DFT results

## periclase (magnesia), Bi-on-Mg substitution, charge +3, no free-carrier scattering, 1e20 defects/cm³
r2SCAN + T-matrix and Boltzmann transport results
remark: this method missed its lab check on dopants that give free carriers; the defect's scattering is probably a little low
lattice thermal conductivity at 300 K (free paths limited by boundaries to 20 nm): 14.7 W/(m K)
lattice thermal conductivity at 300 K (free paths limited by boundaries to 100 nm): 21.0 W/(m K)
lattice thermal conductivity at 300 K (free paths limited by boundaries to 1000 nm): 26.3 W/(m K)

## gas-phase oxidative addition Ir(C₂H₄)(acac) + SiH₂Cl₂ -> IrH(SiHCl₂)(C₂H₄)(acac) (acac = acetylacetonate), acac: acetylacetonate
collision theory for hard spheres 5 Å across results
remark: not checked against measurements; no saddle was found, and the real rate may be far lower; may be far slower at low pressure
log10 of an upper bound on the rate constant in cm³ molecule⁻¹ s⁻¹ (100 °C, high-pressure limit): -9.6
log10 of an upper bound on the rate constant in cm³ molecule⁻¹ s⁻¹ (200 °C, high-pressure limit): -9.5
log10 of an upper bound on the rate constant in cm³ molecule⁻¹ s⁻¹ (300 °C, high-pressure limit): -9.5
log10 of an upper bound on the rate constant in cm³ molecule⁻¹ s⁻¹ (400 °C, high-pressure limit): -9.5

## first reaction intermediate in the hydrolytic scission of the Si–O linkage of Si(OH)F₂–OSiH₃ (modelling SiO₂) by H2O in water, 1 further explicit water, in pure water, associative path; at this point: adduct
B3LYP-D4/C-PCM results
Si-O distance (bond to the leaving group): 1.639 Å

## o-hafnia in Pca2₁, #29, complex of a Sc-on-Hf substitution and a Si-on-Hf substitution, charge -2, spin 1/2, about C1 symmetry, nucleus: O with 1 Si at 1.68 Å and 2 Hf at 2.17 to 2.22 Å, 1.68 Å from the atom with the most spin
DD-PBE0 on HSE06 geometries results
remark: the electron may be partly the host's own; the sign means little, as η is near 1
quadrupole coupling eQVzz/h of ¹⁷O: 3.13 MHz

## bare (101̄0) facet of hexagonal wurtzite ZnO, surface O atom (bonded to 2 Zn, and to Si of the adsorbate; 0.2 Å above the adsorbate-free surface's top heavy atom) beside reacted SiH2I2 (split into H2ISi (on O and Zn) and I (on Zn)), coverage 0.75 per nm²
r2SCAN+rVV10 results
remark: other products may be lower
shortest bond length O-Zn: 2.01 Å
longest bond length O-Zn: 2.02 Å
bond length O-Si (to the adsorbate): 1.61 Å

## rhombohedral antimony(III) telluride, Nb-on-Sb substitution
DD-RSH-CAM results
remark: an unsure finite-size correction; spin-orbit coupling matters here, and is left out; less sure for a partly filled d or f shell; a charge may not be stable; this method missed its lab check
transition level above valence band (+1/0): 0.00 eV
transition level below conduction band (+1/0): 0.28 eV

## amorphous Ga₂O₃ (a-Ga₂O₃), O atom (bonded to 3 Ga at 1.84 to 1.93 Å), defect-free, quenched sample 6
HSE06 on r2SCAN geometries results
remark: such values missed their lab check; a learned potential made the glass
quadrupole coupling C_Q of ¹⁷O: 5.53 MHz

## In-site-doped InSb (F-43m) with 9.0×10²⁰ Mg atoms per cm³ (6.25% of that sublattice), periodic array of neutral dopants, at the undoped r2SCAN+rVV10 lattice, no spin-orbit coupling
r2SCAN meta-GGA results
remark: the same calculation in HSE06 missed its lab check
calculated change in the band gap (undoped host with as many holes in jellium): 0.008 eV
rise of the absorption edge (undoped host with as many holes in jellium): 0.621 eV
optical effective mass (undoped host with as many holes in jellium): 0.404 m_e
unscreened plasma energy (undoped host with as many holes in jellium): 1.75 eV

## zinc-blende gallium(III) phosphide, H interstitial defect, net spin 0 μB at charge +1 and 1 μB at charge 0, in a metastable form at charge 0
HSE06 hybrid DFT results
remark: one charge is never the lowest (negative U)
mass-weighted displacement ΔQ between the charge states (+1/0): 2.29 amu^½ Å
largest displacement of an atom between the charge states (+1/0): 0.21 Å

## beta-silicon nitride in P6₃/m, #176, complex of a Hf-on-Si substitution and a Hf-on-Si substitution, charge -1, spin 1/2, about C1 symmetry, nucleus: Si with 4 N at 1.68 to 1.75 Å, 3.0 Å from the atom with the most spin
PBEsol on HSE06 geometries results
remark: the isotropic part lacks core polarization
isotropic ²⁹Si hyperfine coupling a: -6.18 MHz
axial ²⁹Si hyperfine coupling b (A∥ = a + 2b): -3.38 MHz

## surface reaction HCOOH(ads) → HCOO(ads) + H(ads) on Rh(211) precovered with 1.7 ethylcyclopentadienyl groups per nm², 1.78 nm² cell
RPBE//rev-vdW-DF2 results
remark: not checked against measurements
reaction energy (each species adsorbed separately): -0.91 eV

## wurtzite AlN in P63mc, Ga on Al's site next to a vacancy of Al, charge -1, spin 1, about C1 symmetry, nucleus: Al with 4 N at 1.87 to 1.89 Å, 1.87 Å from the atom with the most spin
DD-PBE0 on HSE06 geometries results
remark: the isotropic part lacks core polarization
isotropic ²⁷Al hyperfine coupling a: -13.9 MHz
axial ²⁷Al hyperfine coupling b (A∥ = a + 2b): 0.58 MHz